Calculated properties

HSE12 run on InSnO3 in P-31m, (0001) biaxial strain, ε = -1.6% finished: energy at which optical absorption first reaches 10 per micrometre = 4.029 eV, reflectivity R(λ = 589 nm) = 10.52 %, refractive index n (λ = 589 nm) = 1.960, optical constant k at λ = 589 nm = 0.000, refractive index n (λ = 193 nm) = 1.994, optical constant k at λ = 193 nm = 1.037
DFT (r2SCAN) run on ilmenite-type calcium tin oxide finished: energy at which optical absorption first reaches 10 per micrometre = 4.718 eV, reflectivity R(λ = 589 nm) = 9.974 %, refractive index n (λ = 589 nm) = 1.923, optical constant k at λ = 589 nm = 0.000, refractive index n (λ = 193 nm) = 2.079, optical constant k at λ = 193 nm = 0.436
B3PW91 run on InBiSi2O7 in C2 finished: energy at which optical absorption first reaches 10 per micrometre = 5.823 eV, reflectivity R(λ = 589 nm) = 8.898 %, refractive index n (λ = 589 nm) = 1.850, optical constant k at λ = 589 nm = 0.000, refractive index n (λ = 193 nm) = 2.276, optical constant k at λ = 193 nm = 0.439
B3LYP run on alpha-magnesium sesquicarbide, under 12 GPa pressure finished: energy at which optical absorption first reaches 10 per micrometre = 4.402 eV, reflectivity R(λ = 589 nm) = 16.90 %, refractive index n (λ = 589 nm) = 2.396, optical constant k at λ = 589 nm = 0.000, refractive index n (λ = 193 nm) = 1.953, optical constant k at λ = 193 nm = 1.741
TASK run on Zn8S5Se2Te in P3m1 finished: energy at which optical absorption first reaches 10 per micrometre = 4.340 eV, reflectivity R(λ = 589 nm) = 16.11 %, refractive index n (λ = 589 nm) = 2.341, optical constant k at λ = 589 nm = 0.006, refractive index n (λ = 193 nm) = 2.953, optical constant k at λ = 193 nm = 1.373
hybrid DFT (HSE06) run on RbBaP in F-43m, on the lattice of KBaP finished: energy at which optical absorption first reaches 10 per micrometre = 2.642 eV, reflectivity R(λ = 589 nm) = 22.46 %, refractive index n (λ = 589 nm) = 2.798, optical constant k at λ = 589 nm = 0.095, refractive index n (λ = 193 nm) = 1.211, optical constant k at λ = 193 nm = 1.450
r2SCAN+D4 run on BiSeBr (bismuth selenobromide) in P21/m finished: energy at which optical absorption first reaches 10 per micrometre = 2.709 eV, reflectivity R(λ = 589 nm) = 29.62 %, refractive index n (λ = 589 nm) = 3.385, optical constant k at λ = 589 nm = 0.098, refractive index n (λ = 193 nm) = 0.530, optical constant k at λ = 193 nm = 1.659
r2SCAN0 run on tetragonal strontium stannate in I4/mcm, under 6 GPa pressure finished: energy at which optical absorption first reaches 10 per micrometre = 6.162 eV, reflectivity R(λ = 589 nm) = 8.428 %, refractive index n (λ = 589 nm) = 1.818, optical constant k at λ = 589 nm = 0.000, refractive index n (λ = 193 nm) = 2.096, optical constant k at λ = 193 nm = 0.196
DFT (r2SCAN) run on Sr2ZrO2Se2 in I4/mmm finished: energy at which optical absorption first reaches 10 per micrometre = 2.938 eV, reflectivity R(λ = 589 nm) = 20.73 %, refractive index n (λ = 589 nm) = 2.671, optical constant k at λ = 589 nm = 0.007, refractive index n (λ = 193 nm) = 2.459, optical constant k at λ = 193 nm = 1.558
MN12-SX run on antifluorite Mg2Ge in Fm-3m, +2% uniaxial strain along [001], other dimensions held finished: energy at which optical absorption first reaches 10 per micrometre = 1.652 eV, reflectivity R(λ = 589 nm) = 52.59 %, refractive index n (λ = 589 nm) = 5.873, optical constant k at λ = 589 nm = 1.521, refractive index n (λ = 193 nm) = 0.446, optical constant k at λ = 193 nm = 1.949; vs experiment: unstrained Mg2Ge (Fm-3m): refractive index = 3.73
hybrid DFT (HSE06) run on MnSe (manganese(II) selenide) in P-3m1, (0001) biaxial strain, ε = -2% (remark: doubtful: the result may have an error that comes from the set-up or the analysis) finished: energy at which optical absorption first reaches 10 per micrometre = 3.197 eV, reflectivity R(λ = 589 nm) = 19.68 %, refractive index n (λ = 589 nm) = 2.594, refractive index n (λ = 193 nm) = 2.478, optical constant k at λ = 193 nm = 1.234; vs experiment: unstrained MnSe (cubic, Fm-3m): refractive index = 2.697
DFT (r2SCAN) run on Li2AgF3 in P-3m1, under 1.5 GPa pressure finished: energy at which optical absorption first reaches 10 per micrometre = 4.319 eV, reflectivity R(λ = 589 nm) = 7.233 %, refractive index n (λ = 589 nm) = 1.736, optical constant k at λ = 589 nm = 0.000, refractive index n (λ = 193 nm) = 1.611, optical constant k at λ = 193 nm = 0.677
GW (G0W0 from HSE06) run on wolframite-type indium niobate, +1% [010] uniaxial strain finished: energy at which optical absorption first reaches 10 per micrometre = 5.609 eV, reflectivity R(λ = 589 nm) = 12.81 %, refractive index n (λ = 589 nm) = 2.115, optical constant k at λ = 589 nm = 0.000, refractive index n (λ = 193 nm) = 3.122, optical constant k at λ = 193 nm = 1.169
DFT (PBEsol) run on La3Cu3Sb4 in I-43d finished: energy at which optical absorption first reaches 10 per micrometre = 1.108 eV, reflectivity R(λ = 589 nm) = 54.65 %, refractive index n (λ = 589 nm) = 4.495, optical constant k at λ = 589 nm = 3.075, refractive index n (λ = 193 nm) = 1.254, optical constant k at λ = 193 nm = 2.213
hybrid DFT (HSE06) run on CaSnN2 in P4/nmm finished: energy at which optical absorption first reaches 10 per micrometre = 3.412 eV, reflectivity R(λ = 589 nm) = 17.51 %, refractive index n (λ = 589 nm) = 2.439, optical constant k at λ = 589 nm = 0.000, refractive index n (λ = 193 nm) = 2.322, optical constant k at λ = 193 nm = 1.134
hybrid DFT (HSE06) run on InScGe2O7 in C2/m finished: energy at which optical absorption first reaches 10 per micrometre = 5.774 eV, reflectivity R(λ = 589 nm) = 9.332 %, refractive index n (λ = 589 nm) = 1.880, optical constant k at λ = 589 nm = 0.000, refractive index n (λ = 193 nm) = 2.351, optical constant k at λ = 193 nm = 0.303